Calculated properties

V2AlC (space group P63/mmc, hexagonal), H trapped at a vacancy of Al, H next to 3 V; r2SCAN+rVV10 on rescaled r2SCAN geometries (remark: not checked against measurements); binding energy E_b between the vacancy and the H interstitial (zero-point vibrations omitted, positive if binding is favourable) 1.10 eV; H–vacancy binding energy (relative to interstitial H, positive for attraction, with r2SCAN ZPE correction) 1.07 eV
gas-phase reaction Mo(N(CH3)2)4 → MoH(N(CH3)2)3 + CH3NCH2; transition-state theory on ωB97M(2)//PBE0-D3(BJ) with Lindemann falloff (remark: the same calculation in ωB97M-V missed its lab check on main-group rates; the saddle lies below the separated products; a ground state's spin is unsure; the products need a change of spin); log10 of the pressure-dependent rate constant in s⁻¹ at 300 °C and 100 Pa of N2 2.9
(101)-oriented α-cristobalite SiO2 with a single-silanol surface concentration of 4.9 × 10¹⁴ cm⁻², C atom (in C4H12NO3Si; bonded to 2 H, O and N) of the adsorbed product of the step O-SiMe2(NMe2)* + O3 → O-SiMe2(NMeCH2-OOOH)* (earlier: SiMe2(NMe2)2 binds at O-H and loses NMe2 as HNMe2), coverage 0.61 per nm²; r2SCAN+rVV10 (remark: the product may have lower forms); minimum C–H bond length 1.09 Å; largest bonded C–H distance 1.10 Å; bond length d(C-O) 1.41 Å; bond length d(C-N) 1.46 Å; height above the topmost non-hydrogen atom of the adsorbate-free surface 2.9 Å
amorphous WO3, OH coverage 4.1 nm⁻² (native WOx model), reaction MoOF4 → MoOF3* + F*, 1.46 nm² cell; ωB97M-V//r2SCAN+rVV10 (remark: not checked against measurements; one patch of a glass that a learned potential made; other bonds change too); reaction energy to the adsorbed products, relative to the separated reactants -0.89 eV